DFT results

C36 TaZn2 (space group P63/mmc) was studied in r²SCAN, where its 450 nm reflectance equals 45 %, its 550 nm reflectance equals 49 %, its 633 nm reflectance equals 54 % and its 650 nm reflectance equals 55 %.
Within r²SCAN, tetragonal Ca2Rh5InGe2 (space group P4/mbm, no. 127) is found to have a 450 nm reflectance of 45 %, a 550 nm reflectance of 55 %, a 633 nm reflectance of 58 % and a 650 nm reflectance of 58 %.
Co4(C2O4)(PO4)2·2H2O (space group P21/c) was studied in HSE, where its computed minimum direct band gap equals 4.26 eV.
Within r2SCAN+U, orthorhombic Sr2U2O7 (space group Imma, no. 74) is found to have an avg. Bader vol. (Sr) of 17.9 Å^3, an avg. Bader vol. (U) of 15.6 Å^3 and an avg. Bader vol. (O) of 15.8 Å^3.